Q: What does DFT-r2SCAN give for Ta2Al3 (space group Fdd2)?
A: The interband ε$_{2}$ averaged over 800–2500 nm is 32.